compound, space group, system, method, remark, result
"surface Co(CO)₄ splitting into Co(CO)₃ and CO, all adsorbed, on Al/Co-terminated CoAl(110) precovered with 3.3 C₂H₅ per nm²", -, 0.91 nm² surface supercell, rev-vdW-DF2, "this method missed its lab check on clean surfaces' barriers; the barrier may be too high, as the path starts above the reactants' lowest state", energy of the transition state relative to the gas-phase reactant -3.22 eV
reaction Rh(hfac)(CO)2* → Rh(CO)2* + hfac* on Rh(111) precovered with 10.2 Si per nm², -, "1.57 nm² cell, hfac: hexafluoroacetylacetonate", harmonic transition-state theory on optB88-vdW//rev-vdW-DF2, "the same calculation in rev-vdW-DF2 missed its lab check on clean surfaces' barriers; may be too fast, as any rise to the separated fragments isn't counted", log10 of the reaction probability per collision from the gas (300 °C) 0.0
"(OH + H)/Si(100)-(2×1) (one pair per dimer, all OH on one side of the row)", -, "O atom (bonded to 2 Si of the surface) of reacted SOCl2 (split into Cl2S (with no bond to the surface) and O (on Si)), surface coverage 0.85 nm⁻²", r²SCAN ΔSCF on r²SCAN+rVV10 geometries, "its lab check passed, but had no case like this; the surface is metastable, as it has a lower form; other products may be lower", "core-level O 1s binding energy (from the vacuum level of the adsorbate-free surface, calibrated to one measured line) 535.70 eV"
A-type La₂O₃, -, "Cu substitutional on La, charge +1, spin 1/2, about C1 symmetry, nucleus: La with 7 O at 2.26 to 2.80 Å, 2.75 Å from the atom with the most spin", PBEsol on HSE06 geometries, "a lower, rearranged state exists; the isotropic part lacks core polarization", isotropic ¹³⁹La hyperfine coupling a -13.1 MHz; axial ¹³⁹La hyperfine coupling b (A∥ = a + 2b) -1.18 MHz
Al3 Ti1, No. 139, "freestanding 1.13 nm thick membrane with (101) surface orientation, made, Al3Ti-type (D022), 13 atomic planes, Al termination on both sides, truncated 0.87 Å above the next Al layer, 300 K, transport direction [010]", PBEsol on rescaled r²SCAN geometries, not checked against measurements, ballistic conductance per width 5.97 G₀/nm; ballistic conductance per cross-sectional area 0.408 ×10¹⁵ S/m²; ratio to the bulk's ballistic conductance per area 0.743; ratio to the bulk's conductivity (at the same constant relaxation time) 0.598
"In adatom on freestanding pristine h-BN monolayer, biaxially stretched by 6%", -, -, r²SCAN+rVV10, not checked against measurements, barrier to pass through the sheet from where it lands 6.39 eV
the reaction Ru(C2H5)Cp(CO)2* → Ru(CH3CH)Cp(CO)2* + H* on Ru(10-15) precovered with 11.8 H per nm², -, 1.69 nm² cell, rev-vdW-DF2, this method missed its lab check on clean surfaces' barriers, activation barrier from the adsorbed reactant 0.04 eV; energy of the transition state relative to the gas-phase reactant -2.01 eV
θ-Al2O3, C2/m, "Hf on Al's site, on the Al site with 6 O neighbours at a mean 1.93 Å, net spin 1 μB at charge 0 and 0 μB at charge -1", HSE06, "such barriers missed their lab check, and real ones can be far lower", classical capture barrier from the configuration-coordinate curves (electron capture at charge 0) 0.13 eV; Marcus capture barrier (electron capture at charge 0) 0.12 eV
monolayer MoS₂ with 2.9 Cl per nm² added, -, "recoil ejection of Cl from the surface, outermost Cl atom with 1 Cl-Mo bond to the surface, recoil along the outward surface normal, 1.40 nm² cell, 0 K", r²SCAN molecular dynamics, "not checked against measurements; from the kinematics of one elastic head-on hit from behind, so not a sputtering threshold", minimum He ion energy to give the threshold recoil 9.10 eV; minimum Ne ion energy to give the threshold recoil 3.59 eV; minimum Ar ion energy to give the threshold recoil 3.33 eV; minimum Kr ion energy to give the threshold recoil 3.97 eV; minimum Xe ion energy to give the threshold recoil 4.95 eV; minimum electron energy to give the threshold recoil 51.0 keV
bare AlN(10-10), -, "etch step *AlCl2 + Cl2(g) → *AlCl2-Cl + Cl (on 1 Al and 1 N), where Cl is shared with Al (Cl2 splitting its Cl-Cl bond; once the site has reacted with 2 Cl2), 0.93 nm² cell", RPBE//r²SCAN+rVV10, not checked against measurements; a barrierless path may exist; a higher saddle may lie on the way; a lower path may exist; the saddle covers only a later part of the step, activation barrier (from the start of the path) 0.12 eV; transition-state energy (relative to the separated reactants) -2.13 eV
initially clean Cu(100) after adsorption of 15.8 F atoms per nm², -, "reaction HF(g) → F(surface) + 1/2 H2(g), surface unit cell of 1.01 nm²", r²SCAN+rVV10, "this method missed its lab check; a rebuilt layer, which a real surface needn't reach", mean reaction energy (from zero up to this coverage) -0.19 eV
4H-SiC, -, "C self-interstitial next to a Ti substitutional on Si, 4H polytype, charge -1, spin 1/2, on the quasi-cubic site of Si, about Cs symmetry, nucleus: Ti with 5 C at 1.91 to 2.09 Å, part of the defect, 1.91 Å from the atom with the most spin", DD-PBE0 on HSE06 geometries, not checked against measurements, quadrupole coupling eQVzz/h of ⁴⁷Ti -46.9 MHz
"free-standing ZrO₂ slab (parent phase: tetragonal P42/nmc, orientation: (101), cation layers: 6)", -, "indexed on a 3.6 × 3.6 × 5.2 Å cell, with 2 H2O taken up on each face, doped with 2 N for O and 1 O vacancy per 45 Å² cell, dopants in the second cation layer", r²SCAN+rVV10, not checked against measurements; includes a lasting rearrangement of the host, mean change on doping in the bond vectors of cation layer 1 (counted from the face near the dopants) 0.86 Å; mean change on doping in the bond vectors of cation layer 2 (counted from the face near the dopants) 0.43 Å; mean change on doping in the bond vectors of cation layer 3 (counted from the face near the dopants) 0.10 Å; mean change on doping in the bond vectors of cation layer 4 (counted from the face near the dopants) 0.03 Å; mean change on doping in the bond vectors of cation layer 5 (counted from the face near the dopants) 0.01 Å; mean change on doping in the bond vectors of cation layer 6 (counted from the face near the dopants) 0.00 Å
2H-MoTe2 (P63/mmc) with I on 2.08% of the Te sites (5.4×10²⁰ cm⁻³), -, "bulk layered crystal, periodic array of neutral dopants, at the undoped r2SCAN+rVV10 lattice, no spin-orbit coupling", r²SCAN on r²SCAN+rVV10 geometries, not checked against measurements, Fermi level above the conduction band edge (undoped host with as many electrons in rigid bands) 0.126 eV; density of states at the Fermi level (undoped host with as many electrons in rigid bands) 7.8e+21 per eV per cm³
the reaction SiH3Cl* → SiH2Cl* + H* on Si-terminated MnP-type RhSi(011) (axes b < a < c) precovered with 8.8 Cl per nm², -, 1.58 nm² cell, RPBE//rev-vdW-DF2, "the reactant is unbound in this method, so this means little", activation barrier from the adsorbed reactant 1.50 eV
"bare θ-TaN(0001), ending in Ta", -, "surface Ta atom (bonded to 3 N, and to 2 O of the adsorbate; level with the adsorbate-free surface's top heavy atom) beside reacted hexafluoroacetylacetone (enol) (split into C5HF6O2 (on Ta) and H (on Ta)), surface coverage 1.12 nm⁻²", r²SCAN ΔSCF on r²SCAN+rVV10 geometries, "its lab check passed, but had no case like this; the surface is metastable, as it has a lower form; other products may be lower", core-level Ta 4f7/2 binding-energy shift (relative to the substrate's own line) -0.19 eV; initial-state part of the Ta 4f7/2 shift (relative to the substrate's own line) 0.17 eV; final-state (screening) part of the Ta 4f7/2 shift (relative to the substrate's own line) -0.36 eV
B2 Hf1, No. 191, Co substitutional on Hf, r2SCAN, not checked against measurements; may not be converged with the cell's size, solution energy (against bulk Co and bulk Hf) 4.46 eV
third transition state of the In-As cleavage reaction in the aqueous etching of InAs by HF (modeled with the In(OH)₂(H₂O)-AsH₂ cluster), -, "4 further explicit waters, etchant at 1 mol/L, a path on which the metal first binds the new group; at this point: In-As breaks", B3LYP-D4/C-PCM, -, In-As distance (bond to the leaving group) 3.657 Å; magnitude of the imaginary frequency 53 cm-1
a 2-atom Pd cluster on bare C54-TiSi2(001), -, "lowest form found, including any reaction with the surface", r²SCAN+rVV10, "may include a change of the surface itself; it reacts with the surface, and a lower structure may well be missing; the thin slab distorts; the surface is metastable, as it has a lower form", shortest Pd-Pd distance within the cluster 3.04 Å; shortest distance to a surface Si atom 2.29 Å; net Bader charge on the cluster -1.64 e; net Hirshfeld spin moment on the cluster 0.0 μB; adhesion energy against the free cluster frozen in this shape (positive if bound) 9.62 eV
hydrolytic cleavage of the silicon–oxygen bond of the SiO₂ model compound SiF₃-OSiH₃ by H₃O⁺ in aqueous acid, -, "no further explicit waters, etchant at 1 mol/L, associative path", LC-ωPBE-D3(BJ)/SMD//B3LYP-D4, "this method missed its lab check; with so few waters the separated reactants lie too high, so the etchant seems too reactive", "Gibbs energy of the first transition state relative to the separated reactants (Si-O forms and H transfer, 25 °C) 113.3 kJ/mol; Gibbs energy of the intermediate relative to the separated reactants (adduct, 25 °C) 69.3 kJ/mol; Gibbs energy of the second transition state relative to the separated reactants (Si-O breaks and H transfer, 25 °C) 112.6 kJ/mol; Gibbs energy of the product complex relative to the separated reactants (25 °C) 51.7 kJ/mol"
"indium gallium oxide (amorphous, 1 In per 1 Ga)", -, "Ga atom (bonded to 5 O; 3.04 Å from the defect) at interstitial H (charge +1; as a hydroxyl; nearest metals Ga at 2.4 Å, In at 2.6 Å, In at 2.6 Å, In at 2.7 Å and In at 2.9 Å)", r2SCAN, such values missed their lab check; a learned potential made the glass, quadrupole coupling C_Q of ⁷¹Ga -15.1 MHz; field-gradient asymmetry η 0.53
"indium gallium oxide (amorphous, 3 In per 1 Ga)", -, "In atom (bonded to 5 O; to 6 O without the defect; 3.59 Å from the defect) at an O vacancy with one H 2.3 Å away (charge -1; as H on metal; the missing O was bonded to 4 In; the metals nearest to the vacant site are Ga at 1.6 Å, In at 2.2 Å, In at 2.3 Å, In at 2.6 Å and In at 3.7 Å)", LAK on r²SCAN geometries, "such values missed their lab check, which had only other elements; a learned potential made the glass; it may ionize in a larger cell; metals trap two of the electrons, and in HSE06 such forms are almost never as stable as charge +1", quadrupole coupling C_Q of ¹¹⁵In 330 MHz
zinc blende AlN with Ga on 12.5% of the cation sites and La on 12.5% of the cation sites, -, "stress-free, one quasi-random Al36Ga6La6N48 cell", HSE06 on r²SCAN+rVV10 geometries, this method missed its lab check, theoretical band gap (counting any defect levels) 3.62 eV
polar orthorhombic (Pca21) HfO2 with Sr on 3.12% of the cation sites and W on 3.12% of the cation sites, -, "stress-free, one quasi-random Hf30SrWO64 cell, uniform polarization reversal with the polar and spacer layers swapping roles", r2SCAN, not checked against measurements; another path to the same state is lower, switching barrier 44.6 meV per formula unit
copper at the coincidence-lattice interface of iridium (111) with the aluminum-terminated (0001) face of α-phase Al₂O₃, -, "A = 0.77 nm² per solute, coincidence lattice of 3:1 surface meshes, azimuthal rotation 30°, Al₂O₃ strained by -1.1% and -1.1%", r2SCAN, "this method missed its lab check; an idealized interface, with no sites tried inside the Al2O3; the cell's two interfaces act on each other across the thin layer", Rice-Wang change in the work of separation per solute atom (negative if embrittling) (solute on the Ir fracture surface) 0.06 eV; change in the work of separation per area (solute on the Ir fracture surface) 0.01 J/m²
the reaction Ni(CH3NC(CH3)NCH2)* → Ni* + CH3NC(CH3)NCH2* on Al-terminated Ni2Al3(10-11), -, -, r²SCAN+rVV10//rev-vdW-DF2, the same calculation in rev-vdW-DF2 missed its lab check; the saddle has no imaginary mode on a rigid slab, activation barrier from the adsorbed reactant 0.78 eV
amorphous Ga-Zn oxide (Ga:Zn = 2:1), -, "O atom (bonded to 2 Ga and 1 Zn; 3.66 Å from the defect) at an O vacancy (charge 0; the missing O was bonded to 2 Ga and 1 Zn; nearest metals Zn at 1.3 Å, Ga at 1.6 Å, Ga at 2.8 Å, Ga at 3.2 Å and Ga at 3.5 Å)", r2SCAN, not checked against measurements; a learned potential made the glass; includes a lasting rearrangement of the glass; with the core hole its sign may differ, initial-state O 1s binding-energy shift (relative to its element's mean in the defect-free film) -0.25 eV; initial-state O 1s binding-energy shift (relative to the same atom without the defect) 0.04 eV
HfZrO4, Pc, "Si on Hf's site next to a vacancy of O, polar orthorhombic phase, Hf and Zr in alternate (001) planes, charge -1, spin 1/2, on the O site with 2 Hf and 1 Zr at a mean 2.11 Å, about C1 symmetry, nucleus: O with 2 Zr at 2.05 to 2.13 Å and 1 Hf at 2.09 Å, 3.04 Å from the atom with the most spin", DD-PBE0 on HSE06 geometries, -, isotropic ¹⁷O hyperfine coupling a -9.24 MHz; axial ¹⁷O hyperfine coupling b (A∥ = a + 2b) -1.17 MHz; quadrupole coupling eQVzz/h of ¹⁷O 1.54 MHz; net spin on the atom (in its Voronoi cell) 0.019 electrons
a-In–Ga–Zn–O with cation ratio In:Ga:Zn = 2:3:1, -, "O atom (neighbours Ga at 1.80 Å (which has 4 O), In at 2.14 Å (6 O), In at 2.14 Å (6 O)), quenched sample no. 6, free of defects, convolved with a 1 eV broadening function, energies calibrated on the observed peak of ZnO", r²SCAN with a full core hole, such values missed their lab check; a learned potential made the glass, onset of the O K-edge absorption (where the cross-section reaches 0.25 Mb) 532.24 eV; centroid of the O K-edge absorption (over 528 to 548 eV) 538.25 eV; peak energy of the O K-edge absorption (1st of 2 peaks) 534.3 eV; peak energy of the O K-edge absorption (2nd of 2 peaks) 537.1 eV
near-interface V_O plus F for SiO₂ on Si(001) (interface model 3), -, "a-SiO₂ side of interface 1, d = 5.6 Å", TASK, one site in one model; shallow levels aren't counted, stable charge across the gap of Si 1 e
wurtzite GaN, P63mc, "In on Ga's site next to a vacancy of Ga, net spin 2 μB at charge -1 and 1 μB at charge -2, in a metastable form at charge -2", HISS, such values missed their lab check, emission width at 0 K (electron capture at charge -1) 0.45 eV; emission width at 0 K (hole capture at charge -2) 0.43 eV
amorphous In-Zn oxide (In:Zn = 5:1), -, "O atom (bonded to 4 In; 2.70 Å from the defect) at an O vacancy (charge 0; the missing O was bonded to 2 In and 2 Zn; nearest metals In at 1.6 Å, Zn at 1.9 Å, In at 2.2 Å, Zn at 2.7 Å and In at 3.8 Å)", r2SCAN, such values missed their lab check; a learned potential made the glass; it may ionize in a larger cell, quadrupole coupling C_Q of ¹⁷O 2.10 MHz; field-gradient asymmetry η 0.65